DFT results

Q: What does DD-r²SCAN give for Te on Si's site next to Te on Si's site in diamond cubic Si (Fd-3m) (net spin 0 μB at charge +2 and 1 μB at charge +1) (remark: it has rearranged away from the named sites; such values missed their lab check)?
A: The Franck–Condon shift dFC in charge state +2, from the geometry of charge state +1 is 0.04 eV, the dimensionless Huang–Rhys coupling constant S for the defect relaxing in charge state +2 from its charge +1 geometry is 2.4, the ħΩ (charge +2, +2/+1 configuration coordinate) is 16 meV, the Franck–Condon shift dFC in charge state +1, from the geometry of charge state +2 is 0.03 eV, the dimensionless Huang–Rhys coupling constant S for the defect relaxing in charge state +1 from its charge +2 geometry is 2.2 and the ħΩ (charge +1, +2/+1 configuration coordinate) is 16 meV.

Q: What does DFT (r2SCAN) give for Ti on Zn's site in zinc-blende ZnSe (F-43m) (net spin 0 μB at charge +2 and 1 μB at charge +1) (remark: such values missed their lab check)?
A: The Franck–Condon shift dFC in charge state +2, from the geometry of charge state +1 is 0.31 eV, the dimensionless Huang–Rhys coupling constant S for the defect relaxing in charge state +2 from its charge +1 geometry is 13, the ħΩ (charge +2, +2/+1 configuration coordinate) is 21 meV, the Franck–Condon shift dFC in charge state +1, from the geometry of charge state +2 is 0.33 eV, the dimensionless Huang–Rhys coupling constant S for the defect relaxing in charge state +1 from its charge +2 geometry is 14 and the ħΩ (charge +1, +2/+1 configuration coordinate) is 22 meV.

Q: What does DD-r²SCAN give for a V_Ga center in gallium(III) phosphide (total spin moment of 1 μB in the -2 charge state and 0 μB in the -3 charge state) (remark: such values missed their lab check)?
A: The Franck–Condon shift dFC in charge state -2, from the geometry of charge state -3 is 0.21 eV, the dimensionless Huang–Rhys coupling constant S for the defect relaxing in charge state -2 from its charge -3 geometry is 12, the ħΩ (charge -2, -2/-3 configuration coordinate) is 16 meV, the Franck–Condon shift dFC in charge state -3, from the geometry of charge state -2 is 0.30 eV, the dimensionless Huang–Rhys coupling constant S for the defect relaxing in charge state -3 from its charge -2 geometry is 16 and the ħΩ (charge -3, -2/-3 configuration coordinate) is 18 meV.

Q: What does HISS give for Zn on Al's site next to interstitial H in wurtzite AlN (P63mc) (net spin 1 μB at charge +1 and 0 μB at charge 0) (remark: such values missed their lab check)?
A: The Franck–Condon shift dFC in charge state +1, from the geometry of charge state 0 is 0.67 eV, the dimensionless Huang–Rhys coupling constant S for the defect relaxing in charge state +1 from its charge 0 geometry is 14, the ħΩ (charge +1, +1/0 configuration coordinate) is 39 meV, the Franck–Condon shift dFC in charge state 0, from the geometry of charge state +1 is 0.89 eV, the dimensionless Huang–Rhys coupling constant S for the defect relaxing in charge state 0 from its charge +1 geometry is 16 and the ħΩ (charge 0, +1/0 configuration coordinate) is 48 meV.

Q: What does DD-r²SCAN give for a N_O center in anatase titania (I4₁/amd, No. 141) (total spin moment of 1 μB in the 0 charge state and 0 μB in the -1 charge state) (remark: one charge is never the lowest (negative U); such values missed their lab check)?
A: The Franck–Condon shift dFC in charge state 0, from the geometry of charge state -1 is 1.14 eV, the dimensionless Huang–Rhys coupling constant S for the defect relaxing in charge state 0 from its charge -1 geometry is 20, the ħΩ (charge 0, 0/-1 configuration coordinate) is 51 meV, the Franck–Condon shift dFC in charge state -1, from the geometry of charge state 0 is 1.19 eV, the dimensionless Huang–Rhys coupling constant S for the defect relaxing in charge state -1 from its charge 0 geometry is 19 and the ħΩ (charge -1, 0/-1 configuration coordinate) is 56 meV.

Q: What does HISS give for the V_O–N_O pair in beta-gallia (O sites with 4 Ga ligands, mean bond length 2.01 Å, and 3 Ga ligands, mean bond length 1.87 Å, net spin moment 1 μB when the charge is 0 and 0 μB when it is -1, metastable geometry at charge 0) (remark: one charge is never the lowest (negative U); such values missed their lab check)?
A: The Franck–Condon shift dFC in charge state 0, from the geometry of charge state -1 is 1.40 eV, the dimensionless Huang–Rhys coupling constant S for the defect relaxing in charge state 0 from its charge -1 geometry is 46, the ħΩ (charge 0, 0/-1 configuration coordinate) is 26 meV, the Franck–Condon shift dFC in charge state -1, from the geometry of charge state 0 is 1.56 eV, the dimensionless Huang–Rhys coupling constant S for the defect relaxing in charge state -1 from its charge 0 geometry is 43 and the ħΩ (charge -1, 0/-1 configuration coordinate) is 33 meV.

Q: What does HISS give for a Cu_Al center in rhombohedral lanthanum aluminum oxide (R-3c, No. 167) (total spin moment of 2 μB in the 0 charge state and 1 μB in the -1 charge state) (remark: such values missed their lab check)?
A: The Franck–Condon shift dFC in charge state 0, from the geometry of charge state -1 is 1.12 eV, the dimensionless Huang–Rhys coupling constant S for the defect relaxing in charge state 0 from its charge -1 geometry is 24, the ħΩ (charge 0, 0/-1 configuration coordinate) is 40 meV, the Franck–Condon shift dFC in charge state -1, from the geometry of charge state 0 is 1.20 eV, the dimensionless Huang–Rhys coupling constant S for the defect relaxing in charge state -1 from its charge 0 geometry is 25 and the ħΩ (charge -1, 0/-1 configuration coordinate) is 41 meV.

Q: What does DD-r²SCAN give for the N_O–Mg_Zn pair in indium gallium zinc oxide (P2/m, No. 10) (cation-ordered cell, O site with 2 Ga + 2 Zn neighbours and average bond length 2.03 Å, M = 1 μB at charge 0, M = 0 μB at charge -1) (remark: the pair isn't bound at some charges; such values missed their lab check)?
A: The Franck–Condon shift dFC in charge state 0, from the geometry of charge state -1 is 1.27 eV, the dimensionless Huang–Rhys coupling constant S for the defect relaxing in charge state 0 from its charge -1 geometry is 37, the ħΩ (charge 0, 0/-1 configuration coordinate) is 30 meV, the Franck–Condon shift dFC in charge state -1, from the geometry of charge state 0 is 1.28 eV, the dimensionless Huang–Rhys coupling constant S for the defect relaxing in charge state -1 from its charge 0 geometry is 36 and the ħΩ (charge -1, 0/-1 configuration coordinate) is 31 meV.